Calculated properties

optB88-vdW//r2SCAN+rVV10 gives H2 adsorbed on a full inhibitor layer of octylphosphonic acid (bound by OctPO3H2 → PC8H18O3* + ½ H2; 5.4 per nm²) on clean tungsten (110) surface (A = 1.48 nm² per cell) (remark: r2SCAN+rVV10 missed its lab check on layers' densities and losses) a molecular adsorption energy, E(surface + molecule) − E(surface) − E(molecule) of -0.02 eV. HSE06-D3(BJ)//r2SCAN+rVV10 gives H2O adsorbed on a full inhibitor layer of butanoic acid (bound by nPrCOOH + OH* → C4H7O2* + H2O; 5.0 per nm²) on amorphous HfO2 with 6.7 OH per nm² (1.19 nm² cell) (remark: r2SCAN+rVV10 missed its lab check on layers' densities and losses; one patch of a glass that a learned potential made) a molecular adsorption energy, E(surface + molecule) − E(surface) − E(molecule) of -0.76 eV. r2SCAN+rVV10 predicts that tetrakis(ethylmethylamido)hafnium adsorbed on TiN(111), with a full layer of O in the places of the next N, and H on one O in three (1.62 nm² cell) (remark: not checked against measurements) has a molecular adsorption energy, E(surface + molecule) − E(surface) − E(molecule) of -1.27 eV. r2SCAN+rVV10 gives bis(cyclopentadienyl)dimethylhafnium adsorbed on a full inhibitor layer of acetic acid (bound by AcOH → C2H3O2* + ½ H2; 7.6 per nm²) on clean ruthenium (0001) surface (A = 1.57 nm² per cell) (remark: not checked against measurements) a molecular adsorption energy, E(surface + molecule) − E(surface) − E(molecule) of -0.47 eV. HSE06-D3(BJ)//r2SCAN+rVV10 predicts that (cyclopentadienyl)tris(dimethylamido)hafnium adsorbed on a full inhibitor layer of (dimethylamino)dimethyl(octyl)silane (bound by SiMe2(nOct)(NMe2) + H* → SiC10H23* + C2H7N; 2.8 per nm²), less one molecule per cell, on OH-terminated amorphous SiO<sub>2</sub> (4.1 OH nm⁻²) (A = 1.45 nm² per cell) (remark: not checked against measurements; a better pose may have been missed; one patch of a glass that a learned potential made; the reference layer relaxed to a lower form; the slab has a lower form) has a molecular adsorption energy, E(surface + molecule) − E(surface) − E(molecule) of -0.89 eV. rev-vdW-DF2//r2SCAN+rVV10 predicts that (2,4-dimethylpentadienyl)(ethylcyclopentadienyl)ruthenium adsorbed on a full inhibitor layer of butanethiol (bound by BuSH → C4H9S* + ½ H2; 6.1 per nm²), less one molecule per cell, on clean copper (111) surface (A = 1.48 nm² per cell) (remark: not checked against measurements) has a molecular adsorption energy, E(surface + molecule) − E(surface) − E(molecule) of -0.54 eV.